formula, symmetry, case, functional, remark, result
rock salt InN, -, "Zn on the In site, site fraction 1/16", r2SCAN, -, unit-cell edge length a 4.638 Å; ⟨d⟩ from the doped site to its 6 NNs 2.318 Å; relative variation of the volume per atom -1.098 %
(110) WRu2Al surface, Fm-3m, film thickness 6.4 Å, r2SCAN, -, density of states within about 0.2 eV of the Fermi energy 0.503 states/eV per atom
Na4OI2, I4/mmm, -, HSE06, -, theoretical electronic band gap 3.64 eV
Pd5AgP, P4/mmm, "Hg on the Ag site, site fraction 1/4", r2SCAN+SOC, -, density of states within about 0.4 eV of the Fermi energy 0.464 states/eV per atom
full-Heusler ScPd2Sn, -, "Ta on the Sc site, site fraction 1/8", r2SCAN+SOC, -, ΔE_sub 2.21 eV
LaTaO4, Cmc2_1, -, DD-RSH-CAM, -, theoretical largest Eg near the Fermi energy 6.227 eV; theoretical occupied-unoccupied gap 6.227 eV
InCdGaF6, P312, "neutral H interstitial, 27-atom cell", SCAN+rVV10, -, total spin moment ms of the cell 1 Bohr magnetons; max. atomic spin moment ms 0.143 Bohr magnetons
(010) Ti3Pt2NiSi3 surface, Imm2, film thickness 12.2 Å, r2SCAN, -, conduction band minimum below the vacuum level 4.10 eV
Ca2NCl, P63/mmc, "(11-20) surface, 9.0 Å film", LDA, doubtful: the result may owe much to the strain of another method's geometry, ionization energy 3.76 eV
Fe2Ir5Ni2, -, "film, in (001) orientation,, approximately 11 Å thick, indexed in the ordered unit cell, with Ru on the outermost Fe sites", r2SCAN, -, density of states within about 0.2 eV of the Fermi energy 1.098 states/eV per atom; spin polarisation in the vicinity of the Fermi level -2.57 %; max. atomic spin moment ms 3.042 Bohr magnetons
Y6Rh5Ga, C2/m, "neutral Y monovacancy (next to 2 Ga, 6 Rh and 6 Y), 24-site supercell", PBEsol, -, density of states within about 0.4 eV of the Fermi energy 0.608 states/eV per atom
CrB-type NiB, -, -, PBEsol, -, density of states within about 0.2 eV of the Fermi energy 0.284 states/eV per atom; average electron speed at the Fermi level 4.798 10⁵ m/s